free-standing (110)-cut membrane of rutile-structured TiO2 (P42/mnm) comprising 4 cationic layers, biaxially strained by +2%, no adsorbates / PBEsol on r²SCAN+rVV10 geometries (remark: not checked against measurements) / surface energy (mean of both faces, relative to the equally strained crystal) 0.54 J/m² / magnitude of the difference between its faces' vacuum levels 0.00 eV
gadolinium-doped wurtzite Al0.67Sc0.33N (12.5% of cation sites), 0 GPa, one Al26Sc16Gd6N48 quasirandom supercell, lowest of the unconstrained ferroelectric switching paths found, 48 formula units / r²SCAN+rVV10 (remark: not checked against measurements) / switching barrier 53.6 meV per formula unit
cobalt disilicide in Fm-3m, vacancy-assisted Cu migration, substituting for Si, as a complex with a vacant Si site / RPBE on r²SCAN geometries (remark: not checked against measurements; a structure wasn't relaxed in its final electronic state; activation energies built on it missed their lab check) / migration barrier (in all three dimensions) 1.23 eV / top of the highest hop in which the guest moves (above the lowest guest-vacancy pair) 1.23 eV
Tl2Ba in P63/mmc, r2SCAN-optimized geometry / r²SCAN + SOC / mean Fermi velocity 4.80 ×10⁵ m/s